amorphous InGaZnO4, H atom (neighbours Zn at 1.69 Å (which has 4 O), In at 1.85 Å (5 O); nearest O at 2.54 and 2.55 Å) at interstitial H (charge -1; as H on metal; nearest metals Zn at 1.7 Å, In at 1.8 Å, Ga at 2.9 Å, Zn at 3.0 Å and In at 3.2 Å) by DFT-r2SCAN (remark: such values missed their lab check, which had only other elements; a learned potential made the glass; usually not the lowest form at this charge; includes a lasting rearrangement of the glass) => NQCC C_Q for ²H 0.075 MHz, η (EFG) 0.14